Computed values

NiCoAl₂ in R3m
functional: DFT-PBE
remark: doubtful
net spin moment: 0.4 μB per atom